Q: What does HISS give for CoNiCu<sub>2</sub>(11-20) (space group R-3m) (6.2 Å film) (remark: doubtful: the cells may be in different spin or electronic states, so their differences needn't come from the stated change)?
A: The net magnetization is 0.7 μ_B/atom.

Q: What does PBEsol+DMFT give for Fe<sub>4</sub>Co(010) (space group Fmmm) (5.9 Å film)?
A: The largest long-lived d-shell local moment in the paramagnetic state is 2.354 μ_B and the largest instantaneous d-electron local moment is 2.657 μ_B.

Q: What does r²SCAN+D3(BJ) give for a neutral S-site vacancy (site 5 of 6) in TiMo<sub>3</sub>S<sub>6</sub>Te<sub>2</sub> (space group P1) (24-atom cell)?
A: The near-Fermi-level density of states (DOS, window half-width ≈ 0.4 eV) is 0.487 states/eV per atom.

Q: What does MACE-MPA-0 (machine-learned potential) give for a Cl dopant on an O site in Ag<sub>5</sub>Pb<sub>2</sub>O<sub>6</sub> (space group P-31m) (1 in 12)?
A: The ΔE<sub>sub</sub> is 0.6 eV.

Task: estimate the DFT-PBEsol result for Ti substituting for Cu in Cu3AsS4 (space group P-43m) (1 in 12) (remark: doubtful: the average over energy may be far from the value at the Fermi level itself, and can even change the other way).
Answer: near-Fermi-level density of states (DOS, window half-width ≈ 0.4 eV) 0.374 states/eV per atom

Task: estimate the MACE-MPA-0 (machine-learned potential) result for Sr<sub>2</sub>ScO<sub>3</sub>Cl (space group P4/nmm) (remark: without LO-TO splitting).
Answer: maximum zone-center phonon frequency (no LO-TO splitting) 646 cm-1

Q: What does DFT (LDA) give for Li<sub>2</sub>NiCuO<sub>4</sub> (space group P2/m)?
A: The near-Fermi-level density of states (DOS, window half-width ≈ 0.4 eV) is 0.217 states/eV per atom.

Q: What does DFT-HSE06 give for Li substituting for Au in ZrAuAl2 (space group P4/mmm) (1 in 8)?
A: The ΔE<sub>sub</sub> is 1.0 eV.